Computed values

clean α-Al₂O₃(0001) surface, surface Al atom (bonded to 5 O; 1.5 Å below the adsorbate-free surface's top heavy atom) beside reacted SiMe3(OMe) (split into C3H9OSi (on Al and O) and CH3 (on Al)), θ = 0.73 nm⁻²
functional: r2SCAN+rVV10
remark: other products may be lower
minimum Al–O bond length: 1.81 Å
longest Al–O bond: 1.88 Å